First-principles data

formula; system; functional; remark; energy of the final state relative to the neutral passivated site alone and a hole at the valence edge of Si0.5Ge0.5 [eV]
a Si dangling bond (backed by one Ge, one O and one Si) near the interface of SiO2 on Si0.5Ge0.5(001) strained to Si; 0.7 Å into the Si0.5Ge0.5 from interface 2, total charge +1, reaction: Si-H → bare Si + H in a nearby bond; r2SCAN; "one path at one site in one model; the products have a lower arrangement; the same calculation in HSE06 missed its lab check"; 2.61